wurtzite AlN, Zn(Al)–V(N) center, charge -1, spin 1/2, about Cs symmetry, nucleus: Al with 4 N at 1.87 to 1.90 Å, 5.9 Å from the atom with the most spin, mean of 2 alike | r2SCAN on HSE06 geometries (remark: the isotropic part lacks core polarization) | ²⁷Al Fermi contact coupling A_iso: 14.2 MHz | axial part b of the aluminum-27 hyperfine interaction (A∥ = A_iso + 2b): 1.25 MHz